Calculated properties

r2SCAN gives the (0001) surface of BaPb3 (space group R-3m) (5.7 Å film) a work function of 2.6 eV. PBEsol predicts that a (101) film of V8Sn (≈12-Å-thick layer, film plane {310} in the underlying cubic frame, outermost Sn exchanged for Pb) has a work function of 3.7 eV. PBEsol predicts that the (110) surface of Ta4Rh (space group I4/m) (15.1 Å film) has a work function of 4.1 eV. r2SCAN+D3(BJ)-ATM+SOC predicts that an AuCu5Sn6(11-20) slab (space group R-3, rhombohedral) (thickness t = 3.6 Å) has a work function of 4.5 eV. N12 predicts that a LaAuGe(11-20) slab (space group P-6m2, hexagonal) (thickness t = 11.0 Å) has a work function of 3.4 eV. PBEsol gives a CaAg2GaS4(100) slab (space group I-42m, tetragonal) (thickness t = 16.9 Å) a work function of 6.2 eV. r2SCAN-L gives the (100) surface of CaRuGa2 (space group Pnma) (11.0 Å film) a work function of 4.0 eV. HSE12s predicts that a Sc2Cu2Zn3(100) slab (space group C2/m, monoclinic) (thickness t = 4.2 Å) has a work function of 3.3 eV.